Simulation summary

At the r²SCAN+rVV10 level, MoF6 adsorbed on Co(0001) at full monolayer H* coverage on fcc sites (0.84 nm² supercell) (remark: crowded by its periodic images; the adsorbed molecule is an ion) shows a nearest-neighbor distance from the molecule's F to surface Co of 3.11 Å and a net QTAIM (Bader) charge of the adsorbed species of -0.41 e.